We ran GGA-PBEsol on polar orthorhombic (Pca21) HfO2 with La on 6.25% of the cation sites and compensating vacancies on 1.56% of the O sites ((001) film at -2% biaxial strain, one quasi-random Hf30La2O63 cell, uniform polarization reversal with the polar and spacer layers swapping roles) (remark: the same calculation in r2SCAN+rVV10 missed its lab check; real films switch at far lower fields) and found that its intrinsic coercive field from max. dE/dP along the path, forward switching is 14.4 MV/cm and its intrinsic Ec from the steepest slope of the path (backward) is 6.5 MV/cm.
We ran r²SCAN on vacancy-compensated Sr-doped Pca2₁ Hf0.5Zr0.5O2, Sr on 3.12% of cation sites and vacancies on 1.56% of O sites ((111) film at +3% biaxial strain, one quasi-random Zr16Hf15SrO63 cell, uniform polarization reversal with the polar and spacer layers swapping roles) (remark: the same calculation in r2SCAN+rVV10 missed its lab check; real films switch at far lower fields) and found that its intrinsic coercive field from max. dE/dP along the path, forward switching is 7.6 MV/cm and its intrinsic Ec from the steepest slope of the path (backward) is 7.5 MV/cm.
When Hf0.5Zr0.5O2 (polar orthorhombic, No. 29) doped with Y and W on 6.25% and 3.12% of the cation sites respectively (stress-free, one quasi-random Zr15Hf14Y2WO64 cell, uniform polarization reversal through the tetragonal structure) is calculated with r²SCAN (remark: the same calculation in r2SCAN+rVV10 missed its lab check; real films switch at far lower fields), the intrinsic coercive field from max. dE/dP along the path, forward switching is 11.6 MV/cm and the intrinsic Ec from the steepest slope of the path (backward) is 10.0 MV/cm.
When vacancy-compensated Lu-doped Pca2₁ HfO2, Lu on 6.25% of cation sites and vacancies on 1.56% of O sites ((111) film at +2% biaxial strain, one quasi-random Hf30Lu2O63 cell, uniform polarization reversal with the polar and spacer layers swapping roles) is calculated with r²SCAN (remark: the same calculation in r2SCAN+rVV10 missed its lab check; another path to the same state is lower; real films switch at far lower fields), the intrinsic coercive field from max. dE/dP along the path, forward switching is 12.0 MV/cm and the intrinsic Ec from the steepest slope of the path (backward) is 11.4 MV/cm.
We ran r²SCAN on wurtzite ZnO with Ga on 12.5% of the cation sites and compensating vacancies on 6.25% of the cation sites (stress-free, one quasi-random Zn39Ga6O48 cell, uniform polarization reversal through the layered hexagonal structure) (remark: the same calculation in r2SCAN+rVV10 missed its lab check; real films switch at far lower fields) and found that its intrinsic coercive field from max. dE/dP along the path, forward switching is 14.3 MV/cm and its intrinsic Ec from the steepest slope of the path (backward) is 12.3 MV/cm.
When Sn-substituted Pca2₁ HfO2, 6.25% of cation sites ((111) film at 0% biaxial strain, one quasi-random Hf30Sn2O64 cell, uniform polarization reversal with the polar and spacer layers swapping roles) is calculated with LDA (remark: the same calculation in r2SCAN+rVV10 missed its lab check; real films switch at far lower fields), the intrinsic coercive field from max. dE/dP along the path, forward switching is 17.1 MV/cm and the intrinsic Ec from the steepest slope of the path (backward) is 17.0 MV/cm.
We ran LDA on Be/Sn co-substituted wurtzite GaN with cation-site fractions of 4.17% Be and 4.17% Sn (stress-free, one quasi-random Ga44Be2Sn2N48 cell, uniform polarization reversal through the layered hexagonal structure) (remark: the same calculation in r2SCAN+rVV10 missed its lab check; real films switch at far lower fields) and found that its intrinsic coercive field from max. dE/dP along the path, forward switching is 37.2 MV/cm and its intrinsic Ec from the steepest slope of the path (backward) is 37.2 MV/cm.
We ran LDA on Zn/Si co-substituted wurtzite AlN with cation-site fractions of 16.7% Zn and 16.7% Si ((0001) film at -3% biaxial strain, one quasi-random Al32Zn8Si8N48 cell, uniform polarization reversal through the layered hexagonal structure) (remark: the same calculation in r2SCAN+rVV10 missed its lab check; real films switch at far lower fields) and found that its intrinsic coercive field from max. dE/dP along the path, forward switching is 60.1 MV/cm and its intrinsic Ec from the steepest slope of the path (backward) is 62.1 MV/cm.
When wurtzite AlN with P on 2.08% of the anion sites (stress-free, Al48PN47 cell, uniform polarization reversal through the layered hexagonal structure) is calculated with r2SCAN+rVV10 (remark: this method missed its lab check; real films switch at far lower fields), the intrinsic coercive field from max. dE/dP along the path, forward switching is 32.2 MV/cm and the intrinsic Ec from the steepest slope of the path (backward) is 32.3 MV/cm.
We ran LDA on vacancy-compensated Sr-doped Pca2₁ Hf0.5Zr0.5O2, Sr on 6.25% of cation sites and vacancies on 3.12% of O sites ((111) film at +2% biaxial strain, one quasi-random Hf15Zr15Sr2O62 cell, uniform polarization reversal with oxygen crossing the cation planes, through Pbcm) (remark: the same calculation in r2SCAN+rVV10 missed its lab check; real films switch at far lower fields) and found that its intrinsic coercive field from max. dE/dP along the path, forward switching is 21.3 MV/cm and its intrinsic Ec from the steepest slope of the path (backward) is 18.2 MV/cm.
We ran GGA-PBEsol on vacancy-compensated In-doped Pca2₁ HfO2, In on 6.25% of cation sites and vacancies on 1.56% of O sites ((111) film at +2% biaxial strain, one quasi-random Hf30In2O63 cell, uniform polarization reversal through the tetragonal structure) (remark: the same calculation in r2SCAN+rVV10 missed its lab check; the tetragonal structure is distorted; real films switch at far lower fields) and found that its intrinsic coercive field from max. dE/dP along the path, forward switching is 13.0 MV/cm and its intrinsic Ec from the steepest slope of the path (backward) is 14.1 MV/cm.
We ran LDA on vacancy-compensated Tb-doped Pca2₁ HfO2, Tb on 12.5% of cation sites and vacancies on 3.12% of O sites (stress-free, one quasi-random Hf28Tb4O62 cell, uniform polarization reversal with the polar and spacer layers swapping roles) (remark: the same calculation in r2SCAN+rVV10 missed its lab check; real films switch at far lower fields) and found that its intrinsic coercive field from max. dE/dP along the path, forward switching is 8.3 MV/cm and its intrinsic Ec from the steepest slope of the path (backward) is 2.9 MV/cm.